Eu3In2O7 (Cmc21) was studied in r2SCAN, where its magnetisation equals 1.29 T and its spin polarisation at Fermi level equals 100 %.
monoclinic Pa8HfS17 (C2/m) was studied in r2SCAN, where its states at the Fermi level per eV per atom of its element (Pa 6d) equals 0.15, its states at the Fermi level per eV per atom of its element (Pa 5f) equals 1.50, its states at the Fermi level per eV per atom of its element (Hf 5d) equals 0.24 and its states at the Fermi level per eV per atom of its element (S 3p) equals 0.031.
monoclinic C14H10ClNO2 (Cc) was studied in r2SCAN+rVV10, where its electrons per atom (filled shells, C 2p) equals 2.7, its band centre from the valence band top (filled shells, C 2p) equals -5.10 eV, its electrons per atom (filled shells, H 1s) equals 0.7, its band centre from the valence band top (filled shells, H 1s) equals -5.96 eV, its electrons per atom (filled shells, O 2p) equals 4.5 and its band centre from the valence band top (filled shells, O 2p) equals -4.25 eV.
Within r2SCAN, monoclinic Ac2Ta2O7Cl2 (C2/m) is found to have a nearest neighbours (Ta–O) of 1.92 Å, a nearest neighbours (Ac–O) of 2.60 Å and a nearest neighbours (Ac–Cl) of 2.96 Å.